Formula; Symmetry; Case; Theory; Result
Pt3SeS5; P3m1; neutral sulfur vacancy (site 3 of 5), 36-atom host supercell; PBE+D3(BJ); "average outward relaxation of the first-neighbor shell around the defect 0.036 Å; greatest distance moved by any host atom 0.126 Å"
LiAgS; Cmcm; (100) face, 6.8 Å thick film; LDA; CBM depth below vacuum 3.21 eV